DFT results

Formula, Space group, System, Method, Result, expt.
FeP2, "Pnnm, #58", "temperature: 300, grain: 50", Boltzmann equation in PET-OMat (on a structure that the potential relaxed and DFT didn't), "mean LTC at room temperature (phonon Boltzmann equation, machine-learned force field) 69.20 W m⁻¹ K⁻¹; lattice thermal conductivity along the most conductive direction at room temperature from the Boltzmann transport equation with a machine-learned potential 79.20 W m⁻¹ K⁻¹; smallest principal value of the MLIP-based BTE lattice thermal conductivity tensor at room temperature 63.8 W m⁻¹ K⁻¹; κL,max/κL,min at room temperature (MLIP, BTE) 1.24; MLIP-BTE average κ_lat at room temperature with no isotope scattering 70.90 W m⁻¹ K⁻¹; average fractional linewidth Γ/ω at room temperature from the phonon BTE with an ML potential 0.2 %", -
Li2FeTeO6, P-1, -, r2SCAN+U, volume per atom 10 Å³/atom, -
K2CuP, "Cmcm, #63", -, r2SCAN+rVV10, net magnetic moment μ 0.0 μ_B/atom, -
MoO3, "P31m, #157", -, DD-r2SCANH with spin-orbit coupling, calculated bandgap energy 4.2 eV, MoO3 (Pnma): band gap 2.9 eV (crystalline)
PbIn2O4, "Fd-3m, #227", -, r2SCAN, formation energy -1.6 eV/atom, -
CaY2Co2, "R-3m, #166", -, r2SCAN, net magnetic moment μ 0.0 μ_B/atom, -
TlCuMnS2, "I-4m2, #119", -, r2SCAN, volume per atom 21 Å³/atom, -
LuScMg3Cd3, "Pmm2, #25", -, r2SCAN, formation energy -0.2 eV/atom, -